First-principles data

Calculations on tetragonal Au2ZnSiTe4 [#82] with r2SCAN+rVV10 yield an enthalpy of formation of -0.1 eV per atom.
Calculations on orthorhombic BaGe2F6 [#71] with OFR2 (remark: doubtful: it includes the strain energy of another functional's geometry) yield an enthalpy of formation of -2.5 eV per atom.
Calculations on YSc2In3N6 [P-3m1] with PET-OMat-S (machine-learned potential) yield an enthalpy of formation of -0.8 eV per atom.
With PET-OMat-S (machine-learned potential), we obtain for HfNi6Sn [P4/mmm] an enthalpy of formation of -0.4 eV per atom.
With RPA@r2SCAN, we obtain for trigonal Mg2CdZn3O6 [#156] an enthalpy of formation of -2.0 eV per atom.
Calculations on cubic PdNiSb [#216] with MACE-MPA-0 (machine-learned potential) yield an enthalpy of formation of -0.2 eV per atom.
Calculations on WMo2C3 [Cm] with PET-MAD-S 1.6 (machine-learned potential) yield an enthalpy of formation of -0.2 eV per atom.
Calculations on hexagonal TaTi2N3 [#186] with MACE-MPA-0 (machine-learned potential) yield an enthalpy of formation of -1.3 eV per atom.
Calculations on hexagonal CaAg2Sn3 [#191] with DFT (r2SCAN) yield an enthalpy of formation of -0.1 eV per atom.
With WC, we obtain for HgZn2SSe2 [Cm] (remark: doubtful: it includes the strain energy of another functional's geometry) an enthalpy of formation of -0.5 eV per atom.
With hybrid DFT (HSE06), we obtain for orthorhombic InCuHfSe3 [#63] (remark: doubtful: it includes the strain energy of another functional's geometry) an enthalpy of formation of -0.9 eV per atom.
With WC, we obtain for monoclinic Ca2SiO4 [#15] (remark: doubtful: it includes the strain energy of another functional's geometry) an enthalpy of formation of -3.1 eV per atom. When Ca2SiO4 (β, P21/c) is measured, the formation enthalpy is -2310 kJ/mol (298 K).
Calculations on orthorhombic TiAgAl [#71] with PET-OMAD-S (machine-learned potential) yield an enthalpy of formation of -0.2 eV per atom.
Calculations on tetragonal ordered ScOCl0.5Br0.5 [#99] with hybrid DFT (HSE06) yield an enthalpy of formation of -3.0 eV per atom.
Calculations on WCu4Al3 [P4/mmm] with hybrid DFT (HSE06) (remark: doubtful: it relaxed to a cell whose proportions differ from the given one's by over 8%) yield an enthalpy of formation of 0.0 eV per atom.
With DFT (LDA), we obtain for ScWN3 [P21/m] an enthalpy of formation of -1.3 eV per atom.
Calculations on Na2Al2S3Se [C2] with PBEsol+SOC (remark: doubtful: it includes the strain energy of another functional's geometry) yield an enthalpy of formation of -1.2 eV per atom.
Calculations on Co2AgAl3 [P4/mmm] with DFT-PBEsol yield an enthalpy of formation of -0.4 eV per atom.
Calculations on In3B2AsSb4 [R3m] with hybrid DFT (HSE06) yield an enthalpy of formation of 0.2 eV per atom.
With rVV10, we obtain for SiGeS4 [P21] an enthalpy of formation of -0.6 eV per atom.
Calculations on tetragonal Ca2La4Mn2ON [#139] with DFT (LDA) (remark: doubtful: it includes the strain energy of another functional's geometry) yield an enthalpy of formation of -0.6 eV per atom.
With DFT (LDA), we obtain for tetragonal V3Sn [#123] an enthalpy of formation of 0.0 eV per atom. Experiment gives V3Sn (cubic, Pm-3n) a formation enthalpy of -66.9 kJ/mol, or -0.173 eV/atom (298 K).
Calculations on trigonal In2AlP2Sb [#156] with DFT-PBEsol yield an enthalpy of formation of -0.2 eV per atom.
With rev-vdW-DF2, we obtain for tetragonal Y2PdAg [#123] an enthalpy of formation of -0.6 eV per atom.
With SevenNet-0 (machine-learned potential), we obtain for tetragonal LiCuSc2S4 [#121] an enthalpy of formation of -1.4 eV per atom.
With DFT-PBEsol, we obtain for tetragonal Sc2AsN [#123] an enthalpy of formation of -1.2 eV per atom.
With DFT-PBEsol, we obtain for monoclinic Ni4CdSb [#12] an enthalpy of formation of 0.0 eV per atom.
Calculations on rhombohedral CuSiTe3 [#148] with optPBE-vdW (remark: doubtful: it includes the strain energy of another functional's geometry) yield an enthalpy of formation of 0.1 eV per atom.
Calculations on tetragonal Ta4Nb7Mo [#139] with hybrid DFT (HSE06) yield an enthalpy of formation of 0.0 eV per atom.
Calculations on IrNiSi2 [Pmn21] with vdW-DF (remark: doubtful: it includes the strain energy of another functional's geometry) yield an enthalpy of formation of -0.4 eV per atom.
With DFT-PBEsol, we obtain for rhombohedral CsNbI6 [#166] an enthalpy of formation of -0.9 eV per atom.
Calculations on TiTaSnSe6 [P3m1] with vdW-DF2 yield an enthalpy of formation of -0.7 eV per atom.